First-principles data

We ran r2SCAN on manganese gallium sulfide (Mn2Ga2S5) in P-3m1 and found that its AFM–PM transition temperature T_N is 51 K, its MFA critical temperature T_c is 138 K, its θ_CW is -291 K, its spin-wave bandwidth is 17 meV, its maximum magnon velocity is 7.5 km s⁻¹ and its minimum spin-wave velocity is 0.17 km s⁻¹.
When electron carriers in MgP4O11 in P2_1/c is calculated with r2SCAN + spin-orbit coupling, the Seebeck coefficient at 600 K and a carrier concentration of 1e+18 cm⁻³ is -510 uV/K, the Seebeck coefficient at 600 K and a carrier concentration of 1e+19 cm⁻³ is -314 uV/K and the Seebeck coefficient at 600 K and a carrier concentration of 1e+20 cm⁻³ is -135 uV/K.
We ran r2SCAN on PtAg2 intermetallic in P-3m1 and found that its width of the photon-energy range with hyperbolic dispersion is 0.00 eV.
When the 197Au Mössbauer parameters of CaAu2Ga5 intermetallic in Immm is calculated with r2SCAN, the quadrupolar splitting for Au is 1.14 mm/s, the zz component of the Au electric-field-gradient tensor in its principal axis system is 10.0 ×10²¹ V/m² and the η_Q(Au) is 0.66.